Calculated properties

Crystal	Space group	Case	Method	Remark	Mean density of states in a window of roughly ±0.4 eV centred on EF [states/eV per atom]
LTO La₂CuO₄	-	substitutional Sr impurity at the La site (Sr_La), 1 out of 8	DFT-HSE06	doubtful: a missing or small moment may come from starting with too little spin, or none	0.109
Zr₅Sb₃P	No. 193	neutral antisite Sb on the Zr sublattice (Sb_Zr) (17-fold site), supercell size: 36 atoms	mBEEF	-	0.535